r2SCAN predicts that hexagonal NaClF2 [P63/mmc, No. 194] has a calculated electronic band gap of 2.79 eV. r2SCAN+SOC gives tetragonal In2NBi [P4/nmm, No. 129] a calculated electronic band gap of 0.00 eV. HSE06 predicts that orthorhombic CuPt2Rh [Pmmm, No. 47] has a calculated electronic band gap of 0.00 eV. HSE06 gives monoclinic HgCd2Se3 [Cm, No. 8] a calculated electronic band gap of 0.74 eV. HSE06 predicts that TaWNb2C4 [P3m1] has a calculated electronic band gap of 0.00 eV. r2SCAN predicts that cubic ordered Ba0.25Ca0.75O [Pm-3m, No. 221] has a calculated electronic band gap of 2.76 eV. HSE06 predicts that monoclinic Pb2K2S3 [C2/m, No. 12] has a calculated electronic band gap of 1.90 eV. MN15-L gives orthorhombic Sn2Mg2SSe3 [Pmm2, No. 25] a calculated electronic band gap of 0.68 eV.